Simulation summary

Q: What does HSE06-D3(BJ) give for the band of the antisymmetric C-H stretch of CH3 bonded to Si (6 modes per cell) at the reacting site after the step O-H* + SiMe3(NMe2) → O-SiMe3* + HNMe2 on α-cristobalite SiO2(101) surface with 4.9 single silanol groups per nm² (lateral cell size 1.6 nm²) (remark: not checked against measurements; the product may have lower forms)?
A: The infrared intensity (per cell, field normal to the surface) is 14 km/mol.